With PBE+D3(BJ), we obtain for As2S3 in C2/m a lattice constant a of 12.85 Å, a lattice constant b of 3.576 Å and a lattice constant c of 8.961 Å. Calculations on MoTaW in Fmm2 with DFT-PBE yield a lattice constant a of 3.210 Å, a lattice constant b of 4.586 Å, a lattice constant c of 13.55 Å, a density of 15.35 g/cm³, a mean distance to the nearest neighbour of 2.741 Å and a shortest distance between two atoms of 2.715 Å.